Computed values

Crystal	Space group	Case	Functional	Remark	Result
Hg$_4$MgS$_5$	R3m	-	r²SCAN	-	volume per atom 25.3 Å³ per atom
TiMo3CN3	P3m1	-	OFR2	doubtful: the average over energy may be far from the value at the Fermi level itself, and can even change the other way	near-Fermi-level density of states (DOS, window half-width ≈ 0.2 eV) 0.419 states/eV per atom
WO2	Fm-3m	-0.5% biaxial strain in the (001) plane	r²SCAN	without LO-TO splitting	highest-frequency Γ mode without LO–TO splitting 562 1/cm
TaZrVN$_3$	P$\bar{6}$	-	PBEsol	-	elastic modulus C$_{33}$ 606.9 GPa; elastic modulus C$_{44}$ 139.0 GPa; orientationally averaged unscreened plasma frequency 3.193 eV; basal-plane Drude plasma energy ħω_p 2.943 eV; c-axis Drude plasma frequency 3.642 eV; bulk resistivity × MFP, directional mean 19.13 10⁻¹⁶ Ω m²
Si$_5$Ge$_3$Sn$_2$	R3m	-	HSE06	-	ΔH$_f$ 0.10 eV atom⁻¹
PbSb$_2$SnO$_6$	R3	-	HSE06	-	computed smallest direct gap 3.852 eV; hole effective mass (harmonic mean over directions) 1.382 m_0; Voigt–Reuss–Hill shear modulus 14.99 GPa; E$_{VRH}$ 40.86 GPa; elastic modulus C$_{11}$ 111.4 GPa; elastic modulus C$_{12}$ 65.25 GPa
Mg2Pd2Al	Immm	+1% uniaxial strain along [001]	PET-OMAD-S (machine-learned potential)	-	volume per atom 17.3 Å³ per atom
OsAlCl$_6$	R$\bar{3}$m	-	PBEsol	not the ground state	ΔH$_f$ -0.93 eV atom⁻¹
RbBeCl$_3$	Cmc2$_1$	-	PBEsol	-	static ε$_r$ 5.7
SiGe	Pmma	+3% biaxial strain in the (010) plane	GFN1-xTB (tight binding)	-	strain-induced change in total energy 17.94 meV atom⁻¹; average in-plane normal stress (+ tensile, − compressive) 3.989 GPa
CdPbO$_3$	R$\bar{3}$	-	SevenNet-0 (machine-learned potential)	-	Voigt–Reuss–Hill shear modulus 33.82 GPa; E$_{VRH}$ 91.83 GPa; elastic modulus C$_{11}$ 185.9 GPa; elastic modulus C$_{12}$ 106.1 GPa; elastic modulus C$_{13}$ 72.14 GPa; elastic modulus C$_{33}$ 127.2 GPa
Ga$_6$Se$_5$S	P3m1	-	rVV10	-	ΔH$_f$ -0.58 eV atom⁻¹
Sr$_2$MgTe$_3$	P$\bar{3}$m1	-	PET-OMat-S (machine-learned potential)	-	lowest zone-centre optic mode frequency (negative when imaginary) 57.34 1/cm; isotropic average of the lattice thermal conductivity tensor at 300 K 1.761 W/m·K; lattice contribution to the thermal conductivity normal to the c axis at 300 K 1.564 W/m·K; lattice thermal conductivity in the c direction at 300 K 2.155 W/m·K; isotropic average of the lattice thermal conductivity tensor at 300 K in the absence of isotopic disorder 1.776 W/m·K
MgSnN$_2$	Cm	-	r²SCAN	without LO-TO splitting	highest-frequency Γ mode without LO–TO splitting 675 1/cm
V$_2$SiO$_5$	I4$_1$/amd	-1.5% uniaxial strain along [001]	MACE-MPA-0 (machine-learned potential)	-	lowest zone-centre optic mode frequency (negative when imaginary) 103.1 1/cm
Na$_2$OsZnC$_6$N$_6$	Fm$\bar{3}$m	-	LDA	-	ΔH$_f$ 0.02 eV atom⁻¹
MgScV2N	P4/mmm	-	PBEsol+DMFT	-	largest paramagnetic-state d-shell local moment at long times 0.570 μB; largest unscreened (instantaneous) d-shell local moment 2.022 μB; m*/m$_{band}$ 1.552
Sc2RhSn	P4/mmm	-	optPBE-vdW	-	computed energy gap 0.00 eV
HfZr$_3$Zn$_2$N$_2$	Cm	-	BEEF-vdW	doubtful: it includes the strain energy of another functional's geometry	ΔH$_f$ -0.94 eV atom⁻¹
CaCuSn	P4/nmm	-	PBEsol	-	volume per atom 22.6 Å³ per atom
KY$_2$BiO$_6$	R3	at 8 GPa	GW (G0W0 from HSE06)	-	computed smallest direct gap 4.383 eV
MgCu$_2$SiS$_3$Se	Cm	-	SevenNet-0 (machine-learned potential)	-	volume per atom 19.8 Å³ per atom
Ba$_4$PCl$_5$	Immm	-	DD-PBE0	-	computed energy gap 3.32 eV
Li$_2$RhIn	F$\bar{4}$3m	-	PBEsol+DMFT	-	largest paramagnetic-state d-shell local moment at long times 0.043 μB; largest unscreened (instantaneous) d-shell local moment 1.077 μB; m*/m$_{band}$ 1.069